Calculated properties

* MgTi3Ru4 in R-3m, on the lattice of MgTi3Fe4: DFT-r2SCAN K0 217 GPa
* cubic PbTiO3 in Pm-3m: TPSS calculated E_gap 1.64 eV
* C20H14N4 in P-1: G0W0+BSE Eb^exc of the direct-exciton ground state 0.863 eV, lowest dipole-allowed exciton energy 3.127 eV, refractive index n at 589 nm with electron-hole interaction 1.910
* Rb2CaSe2O8 in R-3m, on the lattice of Rb2PbSe2O8: DFT-PBEsol (remark: doubtful) direction-averaged hole mass mh (harmonic mean) 5.335 m0
* molybdenum niobium chromium nitride (MoNb3CrN5) in Imm2: PBEsol+DMFT largest local d moment surviving at long times in the paramagnet 2.651 μB, max. instantaneous d moment 2.916 μB
* magnesium copper indium telluride (MgCuInTe3) in Cm: DFT (LDA) E_f -0.41 eV per atom
* zirconium titanium palladium silicide (ZrTiPd2Si2) in P-4m2, P-4m2 order with 100% unlike pairs: DFT-r2SCAN lattice parameter a 4.218 Å, c-axis lattice parameter 5.970 Å, mass per unit volume 6.380 g/cm³, average nearest-neighbor distance ⟨dNN⟩ 2.570 Å
* vanadium iridium nickel silicide (V2IrNi2Si4) in P3m1, -1% uniaxial strain along [0001]: rMS-RPBEl magnetic moment per atom 0.19 μ_B/atom